DFT results

rhombohedral Sr3CaIrO6 (R-3c, #167), neutral calcium vacancy, calcium-rich environment | r²SCAN | formation energy: 5.5 eV
inverse Heusler Fe2CoSi (F-43m), (110) surface, ending in Fe2CoSi over Fe2CoSi | r²SCAN | work function: 4.8 eV